Simulation summary

## Si(100)-(2×1), with one Cl on each dimer atom, S atom (in F2S, which has no bond to the surface; bonded to 2 F) of reacted SF4 (split into F2S (with no bond to the surface) and 2 × F (on Si)), coverage 0.85 per nm²
HSE06 ΔSCF on r2SCAN+rVV10 geometries results
remark: not checked against measurements; other products may be lower; less sure, as electrons probably drifted into a level that the hole pulls down
E_B(S 2p3/2) − E_B(S 2p3/2 of S bonded to 4 F in gas-phase SF4): -6.00 eV

## TiSi2(001) (Strukturbericht C54, clean surface), S atom (bonded to 2 O, and to Si of the surface) of intact adsorbed SO2, adsorbate coverage of 0.64 per nm²
PBEsol ΔSCF on r2SCAN+rVV10 geometries results
remark: not checked against measurements; the thin slab distorts; the surface is metastable, as it has a lower form; at best metastable, as a reacted form is lower
XPS chemical shift of S 2p3/2 vs. S bonded to 2 O in SO2(g) (adsorbate-free surface work function added): -5.63 eV

## amorphous HfO2 surface with OH at an areal density of 6.7 nm⁻², S atom (bonded to O of the surface) of adsorbed atomic S, adsorbate coverage of 0.84 per nm²
r2SCAN ΔSCF on r2SCAN+rVV10 geometries results
remark: not checked against measurements; one small patch, and a learned potential made the glass; a bond of the surface opens
E_B(S 2p3/2) − E_B(S 2p3/2 of S bonded to 2 H in gas-phase H2S): -2.95 eV
ΔBE_initial(S 2p3/2) vs. S bonded to 2 H in H2S(g): -0.34 eV
S 2p3/2 BE shift due to final-state effects, referenced to S with 2 bonded H neighbors in H2S vapor: -2.61 eV

## pristine Ta(110), S atom (bonded to H and C, and to 2 Ta of the surface) of intact adsorbed EtSH, adsorbate coverage of 0.81 per nm²
PBEsol ΔSCF on r2SCAN+rVV10 geometries results
remark: not checked against measurements; at best metastable, as a reacted form is lower
core-level S 2p3/2 binding-energy shift (relative to S bonded to H and C in gaseous EtSH, after adding the adsorbate-free surface's work function): -0.55 eV